[transition-state theory on HSE06-D3(BJ)//r2SCAN+rVV10] m-HfO2(-111) with surface chlorine in both bridging (6.9 nm⁻²) and terminal (2.3 nm⁻²) positions, reaction Cl* + Hf(OtBu)4 → OtBu* + HfCl(OtBu)3 (Hf(OtBu)4 = tetrakis(tert-butoxo)hafnium), lateral cell area 1.31 nm², under 10 Pa of gas (remark: not checked against measurements; includes the strain of a crowded layer): log10 of the rate constant of desorption of the gaseous product in s⁻¹ (250 °C) = 11.3